Simulation summary

[GGA-PBEsol] PtAl (space group Pm-3m, no. 221), constrained to the NiAl lattice: density of states within about 0.2 eV of the Fermi energy = 0.297 states/eV per atom, Fermi velocity averaged over the Fermi surface = 10.44 10⁵ m/s
[GGA-PBEsol] HfNb2N3 (space group P-3m1, no. 164), P = 7.5 GPa: density of states within about 0.2 eV of the Fermi energy = 0.393 states/eV per atom
[GGA-PBEsol] Ti2TaHfSi4 (space group Pmmm), -1% biaxial strain in the (001) plane: density of states within about 0.2 eV of the Fermi energy = 0.527 states/eV per atom, strain energy per atom = 1.741 meV per atom, ⟨σ∥⟩ (tension positive) = -1.671 GPa
[GGA-PBEsol] zinc blende hafnium nitride: density of states within about 0.2 eV of the Fermi energy = 0.317 states/eV per atom, total energy with respect to the P63/mmc structure = 330.2 meV per atom
[r²SCAN] Ca2TiVO6 (space group P4/mmm, no. 123): density of states within about 0.2 eV of the Fermi energy = 0.178 states/eV per atom, spin polarization near EF = 98.33 %, largest atomic spin magnetic moment = 0.958 μ_B
[PBE+D3(BJ)] Na4Au2CSe (space group Amm2, no. 38) (remark: doubtful): density of states within about 0.2 eV of the Fermi energy = 0.051 states/eV per atom
[r²SCAN] Cd3In (space group Immm, no. 71), uniaxial ε_[100] = +1.6%, ε⊥ = 0: density of states within about 0.2 eV of the Fermi energy = 0.300 states/eV per atom, Fermi velocity averaged over the Fermi surface = 12.84 10⁵ m/s
[PBE+D3] SnGe2 (space group C2/m, no. 12): density of states within about 0.2 eV of the Fermi energy = 0.059 states/eV per atom
[GGA-PBE] YMo4N5 (space group P4/mmm, no. 123), ε_[001] = +3%, uniaxial: density of states within about 0.2 eV of the Fermi energy = 0.759 states/eV per atom
[GGA-PBE] Sc3W3Bi2 (space group Amm2, no. 38), P = 2 GPa: density of states within about 0.2 eV of the Fermi energy = 0.937 states/eV per atom
[GGA-PBEsol] PtFe5 (space group P-3m1), on the lattice of PtCu5: density of states within about 0.2 eV of the Fermi energy = 1.184 states/eV per atom, spin polarization near EF = -50.90 %, largest atomic spin magnetic moment = 2.710 μ_B
[GGA-PBEsol] Ru2C3 (space group P6_3/mmc, no. 194), constrained to the Ru2B3 lattice: density of states within about 0.2 eV of the Fermi energy = 0.682 states/eV per atom
[LDA] Zr2Ti3N5 (space group C2/m), -1.5% biaxial strain in the (001) plane: density of states within about 0.2 eV of the Fermi energy = 0.371 states/eV per atom, strain energy per atom = 8.948 meV per atom, ⟨σ∥⟩ (tension positive) = -9.720 GPa
[r²SCAN] AgV2Sb3 (space group P-4m2, no. 115): density of states within about 0.2 eV of the Fermi energy = 0.317 states/eV per atom, spin polarization near EF = -14.38 %, largest atomic spin magnetic moment = 1.320 μ_B
[LDA (VWN)] Nb2VRe (space group P2/m, no. 10): density of states within about 0.2 eV of the Fermi energy = 0.739 states/eV per atom, Fermi velocity averaged over the Fermi surface = 5.178 10⁵ m/s
[r²SCAN] Cd2LiGe (space group F-43m, no. 216), P = 4.5 GPa: density of states within about 0.2 eV of the Fermi energy = 0.338 states/eV per atom, Fermi velocity averaged over the Fermi surface = 10.06 10⁵ m/s